We ran PBEsol on MgZnSSe (#25) ((001) biaxial strain, ε = +1%) and found that its calculated band gap is 1.96 eV.
When SnSi₆C (#111) ((001) biaxial strain, ε = +1.2%) is calculated with HSEsol, the energy relative to the unstrained cell is 3.009 meV/atom and the mean in-plane stress, positive in tension is 2.157 GPa.
We ran SevenNet-0 (machine-learned potential) on In₅AlP₆ (#146) (remark: without LO-TO splitting) and found that its highest zone-center phonon is 355 cm-1.
We ran PBEsol+DMFT on BaCo₂O₆ (#162) and found that its largest lasting moment of a d shell in the paramagnet is 1.111 μB, its largest instantaneous moment of a d shell is 1.881 μB and its mass enhancement of the quasiparticles is 2.150.
When Ga₂Al₂PSb₂As (#5) is calculated with PET-OMat-S (machine-learned potential), the bulk modulus is 57 GPa.
When Mg₂Zn₂CdO₅ (#8) is calculated with MACE-MPA-0 (machine-learned potential), the shear modulus (Hill average) is 37.23 GPa, the Young's modulus (Hill average) is 100.3 GPa, the highest zone-centre vibration of the computed cell is 541.2 cm⁻¹, the energy of mixing from Mg2Zn3O5 and Mg2Cd3O5 in the Imm2 structure is 3.958 meV/atom, the Poisson's ratio (Hill average) is 0.346 and the longitudinal speed of sound in a polycrystal is 5.800 km/s.
We ran LAK on Hf₂ZnCu (#123) (remark: doubtful: it includes the strain energy of another functional's geometry) and found that its formation energy is -0.09 eV/atom.
When AuLi (#198) is calculated with SG4, the calculated band gap is 0.00 eV.
When BaSrW₂O₈ (#119) is calculated with r2SCAN, the lowest optical phonon at the zone centre (negative if imaginary) is 47.92 cm⁻¹.
When MgSn₂S₂Se (#71) is calculated with HSE06, the calculated band gap is 0.45 eV.
We ran PBEsol on Hg2SnSiP4 (I-4) and found that its lowest optical phonon at the zone centre (negative if imaginary) is 38.91 cm⁻¹.
When Tl₂PtBr₅Cl (#107) is calculated with LDA, the volume is 26.6 Å³/atom.